DFT results

At the DFT (r2SCAN) level, the (11-20) surface of Bi2AsS (No. 166) (4.0 Å film) shows a mean nearest-neighbour (NN) spacing of 2.735 Å, a distance between the top and bottom atomic planes of the slab of 2.346 Å and a minimum distance between any two atoms of 2.728 Å.